Computed values

Within PBEsol, Ru$_{2}$WTi in Cmcm is found to have a cell volume per atom of 14 A^3/atom.